{"formula": "orthorhombic TiNbMo₃Al₃", "sg": "Pmm2, No. 25", "xc": "SevenNet-l3i5 (machine-learned potential)", "volume [Å³/atom]": 16.1}
{"formula": "tetragonal Zr₂Nb₂FeCo", "sg": "P42₁2, No. 90", "xc": "DFT (r2SCAN)", "volume [Å³/atom]": 16.7}